clean (110) surface of NiAl, Pt atom (in a molecule with no bond to the surface; bonded to 8 C) of intact adsorbed Pt(MeCp)Me3, adsorbed at an areal density of 1.08/nm²; PBEsol ΔSCF on r²SCAN+rVV10 geometries (remark: not checked against measurements; a charge-transfer final state, so the main line may lie higher; less sure for a transition metal in a compound); core-level Pt 4f7/2 binding-energy shift (relative to Pt bonded to 8 C in gaseous Pt(MeCp)Me3, after adding the adsorbate-free surface's work function) -0.71 eV
non-crystalline InGaZnO4 carrying 6.9 OH per nm² of surface, Pt atom (bonded to 4 C, and to 2 O of the surface) of intact adsorbed Pt(MeCp)Me3, adsorbed at an areal density of 0.86/nm²; PBEsol ΔSCF on r²SCAN+rVV10 geometries (remark: not checked against measurements; one small patch, and a learned potential made the glass; the surface is metastable, as it has a lower form; partly dissociated, with a bond stretched by over 18%; a bond of the surface opens; less sure for a transition metal in a compound); core-level Pt 4f7/2 binding-energy shift (relative to Pt bonded to 8 C in gaseous Pt(MeCp)Me3) -0.82 eV